DFT results

Formula & System & Method & Remark & Result \\
\hline
bare anatase TiO2(001) & etch step CHF3(g) → CF2 (near the surface, with no covalent bond to it) + F (on 1 Ti) + H (on 1 O) (CHF3 breaking its C-F bond), 1.28 nm² cell & r2SCAN+rVV10 & the saddle covers only a later part of the step & interatomic F-C distance in the activated complex (bond cleaved by the reaction) 1.86 Å; lower bound on the imaginary frequency of the first-order saddle point 511 1/cm \\
an interstitial N2 molecule in amorphous InGaZnO4 (cooled at 3 K/ps) & at a site beside a void where it rests at charge 0 as an N2 molecule, with N bonded to no metal, and N bonded to no metal, Fermi level at the conduction band minimum, against N2 gas & r2SCAN & a learned potential made the glass; not checked against measurements; without dispersion; one site in one model; includes a lasting rearrangement of the glass & charged-state formation energy (q = 0) 0.92 eV \\
amorphous Al2O3 with 7.2 OH per nm² & reaction SiH3Me → SiH2Me* + H* (SiH3Me = methylsilane), 1.11 nm² cell & ωB97M-V//r2SCAN+rVV10 & not checked against measurements; one patch of a glass that a learned potential made; the slab has a lower form & reaction energy with the products still adsorbed, referenced to the separated reactants 0.26 eV \\
wurtzite GaN alloyed with Sc at 16.7% of the cation sites & (0001) film, +3% epitaxial strain, one Ga$_{40}$Sc$_8$N$_{48}$ SQS supercell & r2SCAN & not checked against measurements & square of the thickness-mode electromechanical coupling factor k$_t$ 10.4 % \\
gaseous BF3(NCMe)⁺ & doublet, in loosely held pieces, cation of: (acetonitrile)trifluoroboron & ωB97X-D3(BJ) & - & distance between the closest pair of boron and fluorine atoms 1.302 Å; R_B–N 3.266 Å \\
Ti at the metal/ceramic-type coincidence boundary joining Rh(111) to the Si-terminated (111) face of 3C-SiC & one solute per 0.75 nm² of interface, lattice-matched at 4:3 surface cells with a 30° twist, mismatch strain of 0.7% and 0.7% taken up by SiC & RPBE & the same calculation in r2SCAN missed its lab check; an idealized interface, with no sites tried inside the SiC; the conductor would break within itself first; includes a transfer of charge that parted faces wouldn't have & change in Griffith work of interfacial separation per solute atom (Rice-Wang, negative if embrittling), solute on the SiC fracture surface 2.19 eV \\
self-trapped holes (a peroxide at charge +2) in amorphous In-Ga oxide (In:Ga = 1:2) & on atoms within a few Å of an O site at the top of the valence band, originally bonded to Ga at 1.85 Å, Ga at 1.89 Å, Ga at 1.92 Å, Fermi level at the conduction band minimum, against the perfect film & HISS & a learned potential made the glass; not checked against measurements, and a related check on crystals missed; one site in one model & charged-state formation energy (q = +2) 4.42 eV \\
HCHO* → CH$_2$* + O* on EtCp-precovered Ru(0001) (1.9 EtCp/nm²) & 1.59 nm² surface supercell & rev-vdW-DF2 & - & breaking C-O bond distance at the TS 2.01 Å; magnitude of the TS imaginary frequency with the slab atoms held fixed 447 1/cm; net Bader charge of the adsorbate at the transition state -0.94 e; ZPE correction to the forward barrier -0.08 eV \\